First-principles data

crystal; symmetry; system; functional; remark; result
C15 CaAl2; -; (001)-plane biaxial strain: +3%; PET-OMAD-S (machine-learned potential); -; "elastic strain energy 12.27 meV per atom; average in-plane stress (σ_xx + σ_yy)/2 (tensile > 0) 2.025 GPa"
BiMn2VO7; Cm; +2% biaxial strain in the (001) plane, other dimensions held; MACE-MPA-0 (machine-learned potential); -; "elastic strain energy 7.708 meV per atom; average in-plane stress (σ_xx + σ_yy)/2 (tensile > 0) 4.574 GPa"
HfSiC2; R3m; +2.25% shear strain between [11-20] and [1-100]; r²SCAN; -; "elastic strain energy 2.211 meV per atom; shear stress τ 2.356 GPa"
In6Se7; P21/m; -1% uniaxial strain along [100]; SevenNet-0 (machine-learned potential); -; "elastic strain energy 0.322 meV per atom; σ (uniaxial, tension positive) -0.373 GPa"
Y3Ru; Pnma, orthorhombic; (001)-plane biaxial strain: -3%; LAK; -; "elastic strain energy 16.58 meV per atom; average in-plane stress (σ_xx + σ_yy)/2 (tensile > 0) -2.989 GPa"
W2TiVO8; Pmmm, orthorhombic; +5.4% shear deformation between [010] and [001]; PET-OMat-S (machine-learned potential); doubtful: it relaxed to a cell whose proportions differ from the given one's by over 8%; "elastic strain energy 4.423 meV per atom; shear stress τ 2.247 GPa"
Li4NCl; R-3m; -2% biaxial strain in the (0001) plane; PBE; -; "elastic strain energy 3.682 meV per atom; average in-plane stress (σ_xx + σ_yy)/2 (tensile > 0) -2.398 GPa"
SnGeSi2O8; Pm; -2.25% biaxial strain in the (100) plane; r²SCAN; -; "elastic strain energy 13.98 meV per atom; average in-plane stress (σ_xx + σ_yy)/2 (tensile > 0) -10.53 GPa"
Zn4S3O; P3m1, trigonal; (0001)-plane biaxial strain: +2%; PBE+D3(BJ); -; "elastic strain energy 6.370 meV per atom; average in-plane stress (σ_xx + σ_yy)/2 (tensile > 0) 2.745 GPa"
Mo2S3Se; -; sheet, -2.4% biaxial strain in its plane; GFN1-xTB (tight binding); -; "elastic strain energy 12.27 meV per atom; avg. in-plane σ_2D (tension > 0) -2.728 N/m"
wurtzite AlSb; P63mc, hexagonal; uniaxial [0001] strain of -1.5%; r2SCAN+D3(BJ); -; "elastic strain energy 2.475 meV per atom; σ (uniaxial, tension positive) -1.710 GPa"
ordered Si0.5Ge0.5; R-3m, rhombohedral; (10-10)-plane biaxial strain: +3%; GFN1-xTB (tight binding); -; "elastic strain energy 18.12 meV per atom; average in-plane stress (σ_xx + σ_yy)/2 (tensile > 0) 3.974 GPa"
HfTa2C3; C2/m, monoclinic; uniaxial [010] strain of -3%; PET-OMat-S (machine-learned potential); -; "elastic strain energy 15.00 meV per atom; σ (uniaxial, tension positive) -14.09 GPa"
Fe3Ni5; Pmm2, orthorhombic; (001)-plane biaxial strain: -1%; MEAM (force field); -; "elastic strain energy 2.084 meV per atom; average in-plane stress (σ_xx + σ_yy)/2 (tensile > 0) -2.953 GPa"
Cd3SeTe2; P3m1, trigonal; uniaxial [1-100] strain of -0.5%; bond-order (force field); -; "elastic strain energy 0.115 meV per atom; σ (uniaxial, tension positive) -0.235 GPa"
Ba2SrTi3O9; Pmm2, orthorhombic; -3.6% strain along [001], no Poisson relaxation; rigid-ion Morse (force field); doubtful; "elastic strain energy 13.48 meV per atom; σ (uniaxial, tension positive) -10.14 GPa"
4H-SiC; P63mc, hexagonal; (0001)-plane biaxial strain: +1.2%; GFN1-xTB (tight binding); -; "elastic strain energy 4.867 meV per atom; average in-plane stress (σ_xx + σ_yy)/2 (tensile > 0) 5.649 GPa"
Pd3Rh3SbBi5; Cm, monoclinic; uniaxial [010] strain of +1.2%; MACE-MPA-0 (machine-learned potential); -; "elastic strain energy 0.659 meV per atom; σ (uniaxial, tension positive) 0.819 GPa"
Y3C2Br; P-3m1; +1.5% biaxial strain in the (0001) plane, other dimensions held; PBEsol; -; "elastic strain energy 5.489 meV per atom; average in-plane stress (σ_xx + σ_yy)/2 (tensile > 0) 3.517 GPa"
Si2CGe; I-42d, tetragonal; (001)-plane biaxial strain: -1%; LDA; -; "elastic strain energy 2.329 meV per atom; average in-plane stress (σ_xx + σ_yy)/2 (tensile > 0) -2.623 GPa"
BiSbSe3; Pnma; -1% uniaxial strain along [010]; PET-OMat-S+D3(BJ) (machine-learned potential); -; "elastic strain energy 0.420 meV per atom; σ (uniaxial, tension positive) -0.523 GPa"
Zn2PCl; P3m1, trigonal; (0001)-plane biaxial strain: +1.5%; PBEsol+D3(BJ); -; "elastic strain energy 4.387 meV per atom; average in-plane stress (σ_xx + σ_yy)/2 (tensile > 0) 2.208 GPa"
GaAs; -; (001)-plane biaxial strain: +1.5%; PET-OMat-S (machine-learned potential); -; "elastic strain energy 3.129 meV per atom; average in-plane stress (σ_xx + σ_yy)/2 (tensile > 0) 1.403 GPa"
ordered Ga0.5Al0.5P; P-4m2, tetragonal; (110)-plane biaxial strain: +2.4%; PW91; -; "elastic strain energy 9.354 meV per atom; average in-plane stress (σ_xx + σ_yy)/2 (tensile > 0) 2.921 GPa"